Simulation summary

Task: estimate the r2SCAN result for AgSn2 (space group I4/mcm, #140).
Answer: absorptive part of the interband relative permittivity at 3 eV 12 and absorptive part of the interband relative permittivity at 5 eV 3.0